We ran TM on Ac$_4$AsPH$_4$Br$_2$ [C2/m, No. 12] (remark: doubtful) and found that its harmonic mean of the directional hole effective masses is 0.441 m₀.
When In$_3$BP$_3$As [Cm, No. 8] is calculated with MS-PBEl, the harmonic mean of the directional hole effective masses is 0.129 m₀.
We ran mBEEF on SrThRbCsS$_4$ [P2/m, No. 10] (remark: doubtful) and found that its harmonic mean of the directional hole effective masses is 1.429 m₀.
When CeOHI [R$\bar{3}$m, No. 166] is calculated with r²SCAN+D3(BJ), the harmonic mean of the directional hole effective masses is 1.393 m₀.
When ordered CuAlTe$_{0.5}$Se$_{0.5}$S [P1, No. 1] is calculated with PBEsol, the harmonic mean of the directional hole effective masses is 0.376 m₀, the G$_{Hill}$ is 31.18 GPa, the Young's modulus (Voigt–Reuss–Hill average) is 82.28 GPa, the ω$_{max}$(Γ) of the simulation cell is 415.8 cm⁻¹, the energy relative to the composition-weighted average of Cu$_2$Al$_2$SeS$_3$ and Cu$_2$Al$_2$Te$_3$Se in their C2 forms is 21.51 meV per atom and the Poisson's ratio (Hill) is 0.319.
We ran r²SCAN on ordered Mg$_{0.25}$Hg$_{0.25}$Zn$_{0.5}$Se [R3m, No. 160] and found that its harmonic mean of the directional hole effective masses is 0.323 m₀.
When ZnCd$_5$Se$_3$STe$_2$ [Cm, No. 8] is calculated with r²SCAN, the harmonic mean of the directional hole effective masses is 0.282 m₀, the ω$_{max}$(Γ) of the simulation cell is 259.2 cm⁻¹ and the energy relative to the composition-weighted average of Cd$_5$ZnSe$_4$Te$_2$ and Cd$_5$ZnS$_4$Te$_2$ in their Cm forms is 1.164 meV per atom.
We ran r²SCAN on ordered Mg$_{0.6}$Zn$_{0.4}$Se$_{0.4}$Te$_{0.6}$ [R3m, No. 160] and found that its harmonic mean of the directional hole effective masses is 0.358 m₀.
When ordered Cd$_{0.8}$Hg$_{0.2}$Te [I$\bar{4}$m2, No. 119] is calculated with r²SCAN, the harmonic mean of the directional hole effective masses is 0.162 m₀.
When Sc4Se3SCl4 [Fmm2] is calculated with r²SCAN+D3(BJ) (remark: doubtful), the harmonic mean of the directional hole effective masses is 0.610 m₀.
When Cu$_2$TlKBr$_2$Cl$_2$ [C2, No. 5] is calculated with LDA, the harmonic mean of the directional hole effective masses is 2.209 m₀, the ω$_{max}$(Γ) of the simulation cell is 390.3 cm⁻¹ and the energy relative to the composition-weighted average of KTlCu$_2$Cl$_4$ and KTlCu$_2$Br$_4$ in their I222 forms is 5.670 meV per atom.
We ran r²SCAN on ScGaAl2O6 [R3m] and found that its harmonic mean of the directional hole effective masses is 0.961 m₀.